First-principles data

Formula; Symmetry; System; Theory; Remark; Result; experimental value
ordered GeTe0.25Se0.75(100) surface; Pmn21, no. 31; -; band alignment in G0W0 (on r2SCAN's bands); the crystal distorts in a learned potential; "G0W0 ionization potential 5.04 eV; electron affinity χ at the G_0W_0 level 4.21 eV; G0W0 driving force for photocatalytic hydrogen evolution at pH 7 -0.18 eV; depth of the G₀W₀ valence band maximum below the water oxidation level at pH 7 -0.21 eV; limiting driving force for water splitting at pH 7 on the most stable surface (G0W0) -0.21 eV"; -
Sr5ZrNb3Te6; I4/mmm, no. 139; -; DFT-PBEsol; -; magnetic moment 0.0 μB per atom; -
CaCu2S2(01-12) surface; P-3m1, no. 164; -; r2SCAN+rVV10; -; γ_surf 0.7 J m⁻²; -
AgInS2; Pna21; (010) surface, slab: large; the study of adsorption in HSE06 (starting from r2SCAN+rVV10's structures); at this coverage; H adsorption energy (HSE06) 0.72 eV; -
LiAgTe; F-43m, no. 216; -; HSEsol; -; "calculated direct band gap 1.56 eV; calculated band gap in the presence of spin-orbit coupling 1.32 eV; ρ 5.80 g/cc; energy relative to competing phases -12 meV atom⁻¹"; -
Zn2SiO4; Pbca, no. 61; -; DFT-r2SCAN; -; magnetic moment 0.0 μB per atom; -
Mg2Sc2O5; C2/c; -; DFT-r2SCAN; -; magnetic moment 0.0 μB per atom; -
CuBeAl2GeAs3S2; C222; -; DFT-r2SCAN; -; "elastic shear modulus 46 GPa; elastic modulus (E) 115 GPa"; -
CaYGaGeO6; Pm, no. 6; -; r2SCAN+rVV10; -; "elastic shear modulus 102 GPa; elastic modulus (E) 261 GPa"; -
L21 Pd2TiAl(111) surface; -; -; DFT-r2SCAN; -; γ_surf 1.8 J m⁻²; -
Cu2BeSiSeS3; Pc; -; DFT-HSE06; -; calculated Eg 3.2 eV; -
L10 PdZn; P4/mmm; -; r2SCAN+rVV10; -; "elastic shear modulus 64 GPa; elastic modulus (E) 171 GPa"; -
BaI2; Fm-3m, no. 225; -; DFT-HSE06; -; "calculated direct band gap 4.50 eV; calculated band gap in the presence of spin-orbit coupling 4.43 eV; ρ 4.52 g/cc; energy relative to competing phases -298 meV atom⁻¹"; BaI2 (Pnma): density = 5.15 g/cm³ (printed as specific gravity)
CsTcO4(111) surface; Pbcn, no. 60; -; r2SCAN+rVV10; -; γ_surf 0.1 J m⁻²; -
Ba32Ga12O; P1, no. 1; -; r2SCAN+rVV10; -; "elastic shear modulus 9 GPa; elastic modulus (E) 24 GPa"; -
Pb3Zr2TiO12; P2/c, no. 13; -; r2SCAN+rVV10; -; "ρ 7.69 g/cc; energy relative to competing phases 29 meV atom⁻¹; E_coh per atom 5.67 eV/atom"; -
Hf3IrPtCuInSnSb; P3m1, no. 156; -; DFT-r2SCAN; -; magnetic moment 0.0 μB per atom; -
Ti3Zn2N2(01-12) surface; P-3m1, no. 164; -; DFT-r2SCAN; -; work function φ 3.5 eV; -
Se5S; C2; (110) surface; r2SCAN+rVV10; -; γ_surf 0.2 J m⁻²; -
Ti13W2O32; C2, no. 5; -; r2SCAN+rVV10; -; E_f -3.2 eV/atom; -
Mg3Zn5Pt4O16; Cmm2; (201) surface; DFT-r2SCAN; -; γ_surf 1.4 J m⁻²; -
Nb3N; Pnma; (100) surface; DFT-r2SCAN; -; work function φ 3.6 eV; -
Lu6CoV5O24(001) surface; I-4, no. 82; -; r2SCAN+U; -; ΔE_H* (anion site) -1.81 eV; -
GeS2; I-42d, no. 122; -; DFT-r2SCAN; -; "ρ 3.13 g/cc; energy relative to competing phases 7 meV atom⁻¹; E_coh per atom 3.66 eV/atom"; "GeS2 (orthorhombic, Fdd2): density = 3.01 g/cm³; GeS2 (phase not stated): cohesive energy = 3.63 eV per atom (heats of formation)"
Zr8ZnAl5(110) surface; Cmmm, no. 65; -; DFT-r2SCAN; -; γ_surf 1.9 J m⁻²; -
Tl4WO5; I4; -; DFT-HSE06; -; "calculated direct band gap 3.03 eV; calculated band gap in the presence of spin-orbit coupling 2.48 eV"; -
KNaTiO2(O2); Cc, no. 9; -; derived from HSE06, and from the study of self-trapping (r2SCAN, with the carrier's self-interaction removed), with any spin-orbit correction; -; calculated separation of the self-trapped hole level from the CBM (any SOC correction included in the gap) 2.05 eV; -
SnNb3O6; P63/mcm, no. 193; -; DFT-r2SCAN; -; magnetic moment 0.0 μB per atom; -
HgIn2S4 thiospinel(210) surface; -; -; DFT-r2SCAN; -; γ_surf 0.5 J m⁻²; -
Ta2NiOs3Rh2; P-4m2, no. 115; -; DFT-r2SCAN; -; "energy relative to competing phases 42 meV atom⁻¹; density of states at the Fermi energy 0.73 per eV per atom"; -
PdTi39N40; I4, no. 79; neutral N vacancy defect, nitrogen-rich environment; DFT-r2SCAN; -; defect formation energy 0.5 eV; -
Lu2Al2S2F7; I4/mmm, no. 139; -; DFT-r2SCAN; -; "ρ 5.18 g/cc; energy relative to competing phases 69 meV atom⁻¹; E_coh per atom 5.56 eV/atom; density of states at the Fermi energy 0.11 per eV per atom"; -